DFT results

1. Co2 Cu2 Ni1 in C2/m: rev-vdW-DF2 (remark: doubtful: it includes the strain energy of another functional's geometry) enthalpy of mixing ΔH_mix from the I4/m end members Co₄Ni and Cu₄Ni 96.53 meV/atom